Calculated properties

hybrid DFT (HSE06) run on RuTiCa2O6 in Pmm2, #25 finished: theoretical band gap E_g = 0.0 eV